First-principles data

Calculations on the reaction Hf(MeCp)2Me2 → C14H19Hf* + H* (by C-H scission; Hf(MeCp)2Me2 = dimethylbis(methylcyclopentadienyl)hafnium) at a full inhibitor layer of (dimethylamino)trimethylsilane (bound by SiMe3(NMe2) → SiC5H14N* + ½ H2; 1.9 per nm²) on bare Ru(0001) (1.57 nm² cell) with r2SCAN+rVV10 (remark: the inhibitors move aside, over an unknown barrier) yield a C–H distance between the reacting atoms in the transition state of 1.54 Å, a H–Ru distance between the reacting atoms in the transition state of 1.68 Å and a C–Ru distance between the reacting atoms in the transition state of 2.18 Å.